Q: What does PBEsol+D3 give for a free-standing 2D crystal of SnAs in No. 160 (N = 2 layers)?
A: The calculated bandgap is 0.4 eV.

Q: What does HSE06 give for the InHBr(0 0 1) surface in No. 12 (8.9-Å-thick slab)?
A: The calculated bandgap is 3.2 eV.